First-principles data

DFT-r2SCAN predicts that the (10-10) surface of In6SbAs2P3 (P31m) (13.0 Å film) has an average nearest-neighbor distance of 2.575 Å, a separation of the film's two opposite outermost atomic planes of 11.43 Å and a minimum interatomic distance of 2.492 Å.
DFT-PBEsol gives NiAs-type NiTe (10-10) (P6_3/mmc) (10.3 Å film) an average nearest-neighbor distance of 2.564 Å, a separation of the film's two opposite outermost atomic planes of 8.992 Å and a minimum interatomic distance of 2.517 Å.
DFT-PBE gives a thin (010)-oriented layer of Ga2AlNP2 (about 7 Å thick (on the ordered crystal's own axes), with Sb for the outermost P) an average nearest-neighbor distance of 2.081 Å, a z_max − z_min of the atomic positions of 7.178 Å and a d_NN between a substituted site and the rest of the film of 2.570 Å.
DFT-PBEsol gives TaWN2 (11-20) (P3m1) (6.1 Å film) an average nearest-neighbor distance of 1.966 Å, a separation of the film's two opposite outermost atomic planes of 4.937 Å and a minimum interatomic distance of 1.920 Å.